First-principles data

## a shorted capacitor of wurtzite Ga0.67Sc0.33N (0001) between Zr(0001) electrodes, 8 cation planes thick, ordered alloy with zigzag chains of the rarer cation, hcp Zr strained to fit the film, single domain, at the interface that the polarization points toward
r2SCAN+rVV10 results
remark: not checked against measurements; an interface reacted; the film reconstructed here
area-normalized Bader charge of the adjacent half-electrode: 21.91 e/nm²
mean N Bader charge (outermost N sites of the film): -1.90 e